| formula | symmetry | case | theory | DOS near EF (about ±0.2 eV) [states/eV per atom] |
|---|---|---|---|---|
| In2La3 | Immm | - | rMS-RPBEl | 0.841 |
| Al2AsGaN2 | Cm | at the lattice parameters of GaAl2N2P | PBEsol | 0.099 |